LAK on r2SCAN geometries gives an O atom (bonded to 2 Ga and 1 Zn at 1.83 to 2.02 Å) (the lower in coupling of 2 such) in amorphous InGaZnO_x (In/Ga/Zn molar ratio 1/3/2) (melt-quench model no. 5, without defects) (remark: such values missed their lab check; a learned potential made the glass) a C_Q (e²qQ/h) of ¹⁷O of -4.39 MHz.
LAK on r2SCAN geometries gives an O atom (bonded to 1 In and 3 Zn; 3.10 Å from the defect) at an O vacancy (charge 0; the missing O was bonded to 1 Ga and 3 Zn; nearest metals Zn at 1.7 Å, Zn at 1.8 Å, Ga at 1.8 Å, Zn at 2.6 Å and In at 3.4 Å) in InGaZnO<sub>4</sub> in the amorphous phase (remark: such values missed their lab check; a learned potential made the glass) a C_Q (e²qQ/h) of ¹⁷O of -1.73 MHz.
LAK on r2SCAN geometries predicts that an O atom (bonded to 3 Ga; 3.97 Å from the defect) at interstitial H (charge -1; as H on metal; nearest metals Ga at 1.6 Å, Ga at 2.1 Å, Ga at 3.0 Å, Ga at 3.1 Å and Zn at 3.3 Å) in a-Ga-Zn-O (cation ratio Ga:Zn = 5:1) (remark: such values missed their lab check; a learned potential made the glass; usually not the lowest form at this charge; includes a lasting rearrangement of the glass) has a C_Q (e²qQ/h) of ¹⁷O of 3.03 MHz.
r²SCAN gives an O atom (bonded to 3 In and 1 Zn; 2.86 Å from the defect) at an O vacancy holding one H (charge +1; as H on metal; the missing O was bonded to 3 In and 1 Zn; nearest metals Zn at 1.8 Å, In at 2.1 Å, In at 2.5 Å, In at 2.6 Å and Zn at 3.6 Å) in amorphous InGaZnO_x (In/Ga/Zn molar ratio 3/1/2) (remark: such values missed their lab check; a learned potential made the glass) a C_Q (e²qQ/h) of ¹⁷O of 4.34 MHz and an electric-field-gradient (EFG) asymmetry η of 0.34.